{"formula": "α-cristobalite SiO2(101) with 4.9 single silanols per nm²", "case": "band of the Hf-N stretch of N bonded to two C and Hf (mixed with the skeletal bend at N bonded to two C and Hf; symmetric N-C stretch of CH3 bonded to N; one mode per cell) at the reacting site before the step O-Hf(C5H5)(NMe2)(OH)* + H2O → O-Hf(C5H5)(OH)2* + HNMe2 (earlier: HfCp(NMe2)3 binds at O-H and loses NMe2 as HNMe2, then H2O replaces the grafted group's NMe2 with OH, releasing HNMe2), 1.6 nm² cell", "xc": "r2SCAN+rVV10", "mean length of the bonds involved in the stretch [Å]": 2.039, "axial component of the bond's Cartesian interatomic force constant [eV/Å²]": 17.0, "share of the assigned vibration in the band [%]": 38}